First-principles data

According to PBEsol on HSE06 geometries, the Li_Al defect in alpha-aluminum oxide (R-3c) (charge -1, spin 1/2, about C1 symmetry, nucleus: Al with 6 O at 1.86 to 2.01 Å, 2.01 Å from the atom with the most spin) (remark: the isotropic part lacks core polarization) has an isotropic component of the aluminum-27 hyperfine interaction of -10.3 MHz and a ²⁷Al anisotropic hyperfine constant b (A∥ = a + 2b) of 0.45 MHz.